{"formula": "cesium hexafluorostannate(IV) (Cs2SnF6)", "sg": "Fm-3m, no. 225", "case": "at 5 GPa", "xc": "DFT (PBEsol)", "remark": "without LO-TO splitting", "ω_max(Γ) [cm^-1]": 549}